CH2NH* decomposition to CH2* + NH* on an Si-terminated MnP-type RhSi(011) slab with axes labelled so that b < a < c | rev-vdW-DF2 | C-N distance in the transition state (breaking bond): 2.45 Å | magnitude of the transition state's imaginary frequency (rigid slab): 344 cm-1 | net Bader charge on the adsorbate in the transition state: -1.60 e | zero-point correction to the forward barrier: -0.14 eV